compound & symmetry & functional & result \\
\hline
AgTaS2 & P63/mmc & DFT (r2SCAN) & electrons per atom (filled shells, Ag 4d) 9.8; band centre from the Fermi level (filled shells, Ag 4d) -4.96 eV; electrons per atom (filled shells, Ta 5d) 4.0; electrons per atom (filled shells, S 3p) 4.5; band centre from the Fermi level (filled shells, S 3p) -4.60 eV \\
monoclinic C20H12B2Br2 & P21/c, No. 14 & r2SCAN+rVV10 & electrons per atom (filled shells, C 2p) 3.1; electrons per atom (filled shells, H 1s) 0.7; band centre from the valence band top (filled shells, H 1s) -5.83 eV; electrons per atom (filled shells, B 2p) 2.0; electrons per atom (filled shells, Br 4p) 5.2; band centre from the valence band top (filled shells, Br 4p) -2.35 eV \\
tetragonal Al5RhMg & P4/mmm, No. 123 & DFT (r2SCAN) & electrons per atom (filled shells, Rh 4d) 8.6; band centre from the Fermi level (filled shells, Rh 4d) -3.64 eV; electrons per atom (filled shells, Al 3p) 2.3; band centre from the Fermi level (filled shells, Al 3p) -3.87 eV \\
YCoGe3 & Cmmm & DFT (r2SCAN) & electrons per atom (filled shells, Y 4d) 2.1; band centre from the Fermi level (filled shells, Y 4d) -2.79 eV; electrons per atom (filled shells, Co 3d) 8.0; band centre from the Fermi level (filled shells, Co 3d) -1.76 eV; electrons per atom (filled shells, Ge 4s) 1.4; band centre from the Fermi level (filled shells, Ge 4s) -8.93 eV \\